First-principles data

compound & system & method & remark & result \\
\hline
amorphous In-Ga mixed oxide with a molar In-to-Ga ratio of 3:1 & O atom (bonded to 3 In; 3.26 Å from the defect) at interstitial H (charge -1; as a hydroxyl; nearest metals Ga at 2.4 Å, In at 2.6 Å, In at 2.7 Å, In at 2.8 Å and In at 2.9 Å) & LAK on r²SCAN geometries & such values missed their lab check; a learned potential made the glass; metals trap two of the electrons, and in HSE06 such forms are almost never as stable as charge +1; includes a lasting rearrangement of the glass; the sign means little, as η is near 1 & ¹⁷O C_Q 4.46 MHz \\
amorphous In-Zn mixed oxide with a molar In-to-Zn ratio of 1:2 & O atom (bonded to 4 Zn at 1.93 to 2.02 Å), quenched structure 3, no defects & HSE06 on r²SCAN geometries & such values missed their lab check; a learned potential made the glass & ¹⁷O C_Q 1.95 MHz \\
amorphous Ga2O3 & O atom (neighbours Ga at 1.78 Å (which has 4 O), Ga at 1.82 Å (4 O); 2.41 Å from the defect) at interstitial H (charge -1; as H on metal; nearest metals Ga at 1.6 Å, Ga at 1.8 Å, Ga at 2.8 Å, Ga at 2.9 Å and Ga at 3.0 Å) & LAK on r²SCAN geometries & such values missed their lab check; a learned potential made the glass; usually not the lowest form at this charge & ¹⁷O C_Q -5.64 MHz; η (EFG) 0.60 \\
amorphous Ga-Zn mixed oxide with a molar Ga-to-Zn ratio of 1:2 & O atom (of a hydroxyl; neighbours Zn at 1.97 Å (which has 4 O), Zn at 2.07 Å (4 O), Zn at 2.08 Å (4 O); H at 0.973 Å; 0.97 Å from the defect) at interstitial H (charge +1; as a hydroxyl; nearest metals Zn at 2.5 Å, Zn at 2.5 Å, Zn at 2.5 Å, Zn at 2.8 Å and Zn at 2.8 Å) & LAK on r²SCAN geometries & such values missed their lab check; a learned potential made the glass & ¹⁷O C_Q -6.00 MHz; η (EFG) 0.24 \\
amorphous In-Zn mixed oxide with a molar In-to-Zn ratio of 2:1 & O atom (bonded to 3 In and 1 Zn; 3.78 Å from the defect) at interstitial H (charge +1; as a hydroxyl; nearest metals Zn at 2.3 Å, In at 2.6 Å, In at 2.7 Å, In at 2.8 Å and In at 3.0 Å) & HSE06 on r²SCAN geometries & such values missed their lab check; a learned potential made the glass & ¹⁷O C_Q 2.75 MHz \\
low-density amorphous structure of InGaZnO$_4$ at 5.24 grams per cubic centimetre & O atom (bonded to 2 In and 1 Ga; 3.04 Å from the defect) at an O vacancy with one H 3.9 Å away (charge -1; as H on metal; the missing O was bonded to 2 In and 1 Ga; the metals nearest to the vacant site are In at 1.6 Å, In at 2.0 Å, In at 2.9 Å, In at 3.5 Å and Ga at 3.5 Å) & LAK on r²SCAN geometries & such values missed their lab check; a learned potential made the glass; metals trap two of the electrons, and in HSE06 such forms are almost never as stable as charge +1 & ¹⁷O C_Q 3.41 MHz \\
amorphous In-Ga oxide (In:Ga = 2:1) & O atom (bonded to 2 In and 2 Ga; 3.88 Å from the defect) at an O vacancy (charge 0; the missing O was bonded to 4 In; nearest metals In at 1.8 Å, In at 1.9 Å, In at 2.4 Å, In at 2.5 Å and Ga at 3.5 Å) & HSE06 on r²SCAN geometries & such values missed their lab check; a learned potential made the glass & ¹⁷O C_Q -3.71 MHz \\
In-Ga-Zn oxide (amorphous, 3:1:2 metal atomic ratio) & O atom (bonded to 1 In and 3 Zn; 3.94 Å from the defect) at an O vacancy holding two H (charge +2; as one H on metal and a hydroxyl; the missing O was bonded to 4 In; nearest metals In at 2.1 Å, In at 2.3 Å, In at 2.3 Å, In at 2.6 Å and Ga at 3.5 Å) & DFT-r2SCAN & such values missed their lab check; a learned potential made the glass & ¹⁷O C_Q 1.02 MHz; η (EFG) 0.74 \\
amorphous Ga-Zn mixed oxide with a molar Ga-to-Zn ratio of 2:1 & O atom (bonded to 1 Ga and 3 Zn; 3.20 Å from the defect) at interstitial H (charge +1; as a hydroxyl; nearest metals Zn at 2.4 Å, Zn at 2.5 Å, Ga at 2.6 Å, Zn at 2.7 Å and Ga at 3.0 Å) & HSE06 on r²SCAN geometries & such values missed their lab check; a learned potential made the glass; includes a lasting rearrangement of the glass; the sign means little, as η is near 1 & ¹⁷O C_Q -2.72 MHz \\
amorphous In-Zn mixed oxide with a molar In-to-Zn ratio of 1:5 & O atom (bonded to 4 Zn; 3.55 Å from the defect) at an O vacancy (charge 0; the missing O was bonded to 2 In and 2 Zn; nearest metals In at 1.7 Å, Zn at 1.9 Å, Zn at 2.1 Å, In at 2.9 Å and Zn at 3.2 Å) & DFT-r2SCAN & such values missed their lab check; a learned potential made the glass; it may ionize in a larger cell & ¹⁷O C_Q -2.81 MHz; η (EFG) 0.30 \\
amorphous Ga-Zn mixed oxide with a molar Ga-to-Zn ratio of 1:5 & O atom (bonded to 3 Ga at 1.87 to 1.92 Å), quenched structure 7, no defects & DFT-r2SCAN & such values missed their lab check; a learned potential made the glass & ¹⁷O C_Q 4.42 MHz; η (EFG) 0.44 \\
In-Ga-Zn oxide (amorphous, 2:1:3 metal atomic ratio) & O atom (bonded to 1 In and 3 Zn at 1.94 to 2.16 Å), quenched structure 3, no defects & DFT-r2SCAN & such values missed their lab check; a learned potential made the glass; the sign means little, as η is near 1 & ¹⁷O C_Q -1.83 MHz; η (EFG) 0.98 \\
amorphous Ga-Zn oxide (Ga:Zn = 1:1) & O atom (bonded to 2 Ga and 1 Zn; 3.41 Å from the defect) at an O vacancy holding one H (charge +1; as H on metal; the missing O was bonded to 3 Ga; nearest metals Ga at 1.9 Å, Ga at 2.4 Å, Ga at 2.8 Å, Zn at 2.9 Å and Zn at 3.4 Å) & DFT-r2SCAN & such values missed their lab check; a learned potential made the glass & ¹⁷O C_Q 4.72 MHz; η (EFG) 0.02 \\
amorphous In-Ga oxide (In:Ga = 1:2) & O atom (bonded to 2 In and 2 Ga at 1.89 to 2.34 Å), defect-free, quenched sample 8 & HSE06 on r²SCAN geometries & such values missed their lab check; a learned potential made the glass & ¹⁷O C_Q -3.04 MHz \\
amorphous In-Ga-Zn oxide (In:Ga:Zn = 5:1:6) & O atom (bonded to 2 In and 2 Zn; 3.13 Å from the defect) at interstitial H (charge +1; as a hydroxyl; nearest metals In at 2.6 Å, In at 2.7 Å, In at 2.7 Å, Zn at 2.9 Å and Ga at 2.9 Å) & LAK on r²SCAN geometries & such values missed their lab check; a learned potential made the glass; includes a lasting rearrangement of the glass; the sign means little, as η is near 1 & ¹⁷O C_Q -2.27 MHz \\
In-Ga-Zn oxide (amorphous, 1:3:2 metal atomic ratio) & O atom (bonded to 2 Ga and 1 Zn; 2.93 Å from the defect) at interstitial H (charge -1; as a hydroxyl; nearest metals Ga at 2.3 Å, Zn at 2.4 Å, Zn at 2.7 Å, In at 2.8 Å and Ga at 2.8 Å) & HSE06 on r²SCAN geometries & such values missed their lab check; a learned potential made the glass; metals trap two of the electrons, and in HSE06 such forms are almost never as stable as charge +1; includes a lasting rearrangement of the glass & ¹⁷O C_Q 5.30 MHz \\
amorphous In-Zn mixed oxide with a molar In-to-Zn ratio of 1:3 & O atom (bonded to 2 In and 2 Zn; 2.59 Å from the defect) at an O vacancy holding one H (charge +1; as H on metal; the missing O was bonded to 3 In and 1 Zn; nearest metals In at 2.0 Å, In at 2.3 Å, Zn at 2.6 Å, In at 2.7 Å and In at 3.6 Å) & LAK on r²SCAN geometries & such values missed their lab check; a learned potential made the glass & ¹⁷O C_Q -3.10 MHz \\
In-Ga-Zn oxide (amorphous, 2:1:2 metal atomic ratio) & O atom (bonded to 1 In, 2 Ga and 1 Zn; 3.33 Å from the defect) at an O vacancy (charge +2; the missing O was bonded to 2 In and 1 Ga; nearest metals Ga at 2.0 Å, In at 2.4 Å, In at 2.4 Å, Zn at 3.1 Å and Ga at 3.3 Å) & DFT-r2SCAN & such values missed their lab check; a learned potential made the glass & ¹⁷O C_Q 1.26 MHz; η (EFG) 0.33 \\
amorphous Ga-Zn mixed oxide with a molar Ga-to-Zn ratio of 5:1 & O atom (bonded to 3 Ga; 2.63 Å from the defect) at an O vacancy (charge 0; the missing O was bonded to 3 Ga; nearest metals Ga at 1.4 Å, Ga at 1.6 Å, Ga at 2.6 Å, Ga at 3.3 Å and Ga at 3.3 Å) & DFT-r2SCAN & such values missed their lab check; a learned potential made the glass; includes a lasting rearrangement of the glass & ¹⁷O C_Q 5.64 MHz; η (EFG) 0.40 \\
amorphous In-Ga-Zn oxide (In:Ga:Zn = 1:4:1) & O atom (bonded to 1 In, 1 Ga and 1 Zn; 3.29 Å from the defect) at an O vacancy holding one H (charge -1; as H on metal; the missing O was bonded to 1 In and 2 Ga; nearest metals Ga at 1.8 Å, Ga at 2.0 Å, In at 2.5 Å, Zn at 3.3 Å and Ga at 3.4 Å) & LAK on r²SCAN geometries & such values missed their lab check; a learned potential made the glass; it may ionize in a larger cell; metals trap two of the electrons, and in HSE06 such forms are almost never as stable as charge +1; the sign means little, as η is near 1 & ¹⁷O C_Q -4.73 MHz \\
amorphous In$_2$O$_3$ & O atom (bonded to 3 In at 2.09 to 2.16 Å) (the higher in coupling of 2 such), quenched structure 7, no defects & HSE06 on r²SCAN geometries & such values missed their lab check; a learned potential made the glass & ¹⁷O C_Q 6.91 MHz \\
amorphous In-Ga mixed oxide with a molar In-to-Ga ratio of 1:1 & O atom (bonded to 1 In and 2 Ga; 3.45 Å from the defect) at an O vacancy holding one H (charge -1; as H on metal; the missing O was bonded to 3 In and 1 Ga; nearest metals Ga at 1.7 Å, In at 2.0 Å, In at 2.4 Å, In at 2.7 Å and In at 2.9 Å) & DFT-r2SCAN & such values missed their lab check; a learned potential made the glass; the structure isn't a minimum in HSE06; it may ionize in a larger cell; metals trap two of the electrons, and in HSE06 such forms are almost never as stable as charge +1; the sign means little, as η is near 1 & ¹⁷O C_Q 4.77 MHz; η (EFG) 0.93 \\
amorphous In-Ga mixed oxide with a molar In-to-Ga ratio of 1:5 & O atom (bonded to 3 Ga; 3.16 Å from the defect) at an O vacancy holding one H (charge -1; as H on metal; the missing O was bonded to 1 In and 2 Ga; nearest metals Ga at 1.4 Å, Ga at 1.6 Å, In at 2.4 Å, Ga at 2.9 Å and Ga at 3.4 Å) & HSE06 on r²SCAN geometries & such values missed their lab check; a learned potential made the glass; metals trap two of the electrons, and in HSE06 such forms are almost never as stable as charge +1 & ¹⁷O C_Q 4.47 MHz \\
amorphous In-Zn oxide (In:Zn = 5:1) & O atom (bonded to 3 In; 3.27 Å from the defect) at an O vacancy (charge +2; the missing O was bonded to 3 In; nearest metals In at 2.3 Å, In at 2.4 Å, In at 2.4 Å, In at 3.2 Å and In at 3.5 Å) & DFT-r2SCAN & such values missed their lab check; a learned potential made the glass & ¹⁷O C_Q 5.08 MHz; η (EFG) 0.30 \\